According to LAK on r2SCAN geometries, an In atom (bonded to 6 O; 2.71 Å from the defect) at interstitial H (charge -1; as a hydroxyl; nearest metals Zn at 2.4 Å, Zn at 2.6 Å, In at 2.7 Å, In at 2.8 Å and In at 2.8 Å) in indium zinc oxide (amorphous, 2 In per 1 Zn) (remark: such values missed their lab check, which had only other elements; a learned potential made the glass; it may ionize in a larger cell; metals trap two of the electrons, and in HSE06 such forms are almost never as stable as charge +1) has a C_Q (e²qQ/h) of ¹¹⁵In of 164 MHz.

According to r2SCAN on r2SCAN+rVV10 geometries, an F atom (in C5HF6O2; bonded to C; one of 6 alike) of reacted hexafluoroacetylacetone (enol) (split into C5HF6O2 (on Mg) and H (on O)) on MgO(100) (clean surface) (areal coverage of 0.71 per square nanometer) (remark: other products may be lower) has a F Bader charge (ground state) of -0.69 e, an atoms-in-molecules (AIM) charge on F with the core vacancy present and its charge counted of 0.04 e, a screening electrons gained by the adsorbate with the core hole (Bader count, which overstates charge transfer) of 0.11 and a range of initial-state F 1s core-level shifts among like atoms (max − min) of 0.22 eV.

At the DD-PBE0 on r2SCAN geometries level, an Rh atom dissolved interstitially in amorphous Ga2O3 (net charge +2, Fermi energy at midgap, cell average over ground-state sites) (remark: not checked against measurements; a learned potential made the glass) shows a solution energy relative to a free rhodium atom of -4.91 eV.

At the G0W0@ωB97X-D3(BJ)//ωB97X-D3(BJ) level, gaseous Ga(SiH3)2 (name: bis(silyl)gallium) (remark: not checked against measurements) shows an electron binding energy of occupied level 7, numbered downward from the highest with degenerate levels taken together of 17.7 eV, an electron binding energy of occupied level 8, numbered downward from the highest with degenerate levels taken together of 18.0 eV and an electron binding energy of occupied level 9, numbered downward from the highest with degenerate levels taken together of 26.1 eV.

According to PBE0-D3(BJ)/SMD//B3LYP-D4, Ge–Si oxidation by H2SO5(aq) in SiGe modeled as the GeH(SiH3)2-SiH3 cluster (+3 explicit H2O, [preassociated etchant] = 1 M, one-step oxidation) (remark: this method missed its lab check; the change with temperature is unreliable; ωB97M-V's barriers for Ge and SiGe are far above those from measured etch rates) has a per-bond log10 TST rate (rate in s⁻¹) for 1 M preassociated etchant at T = 80 °C of -4.3 and a per-bond log10 TST rate (rate in s⁻¹) for 1 M preassociated etchant at T = 130 °C of -3.2.

According to RPBE//rev-vdW-DF2, the reaction CH3OH* → CH2OH* + H* on Ru(0001) precovered with 1.3 DMBD per nm² (1.59 nm² cell, dmbd: 2,3-dimethylbutadiene) has an activation energy from the adsorbed reactant of 0.95 eV and an ETS − E(separately adsorbed products) of 0.87 eV.

At the DD-r2SCAN level, a Ti–vacancy defect pair (Ti_Hf–V_O) in monoclinic HfO2 (No. 14) (minimum-energy configuration at every charge state) (remark: the supercell may bias an open shell's anisotropy; not checked against measurements) shows a lowest eigenvalue of the elastic dipole tensor in charge state +1, with the Fermi level at the VBM (positive for lattice expansion) of -9.7 eV, an intermediate principal value of the force dipole tensor (elastic dipole, positive for dilation of the crystal) in the +1 charge state, EF at the valence band top of -3.3 eV and a P1 in the +1 charge state for EF = Ev (elastic dipole principal values ordered P1 ≥ P2 ≥ P3, positive for dilatation of the crystal) of -1.1 eV.

At the rev-vdW-DF2 level, the surface reaction NiCl2_ads + Al_ads → AlCl_ads + NiCl_ads on Al-terminated Ni2Al3(10-11) (remark: this method puts whole depositions too far uphill) shows a reaction energy relative to isolated adsorbed species, without coadsorbate interactions of 0.08 eV.